Task: estimate the HSE06 result for As on Hf's site in monoclinic HfO2 (P21/c) (net spin 0 μB at charge +1 and 1 μB at charge 0) (remark: one charge is never the lowest (negative U); such energies were too low in their lab check).
Answer: vertical emission energy for radiative electron capture at charge state +1 0.72 eV and vertical absorption energy for exciting an electron from the defect at charge 0 to the conduction band 4.94 eV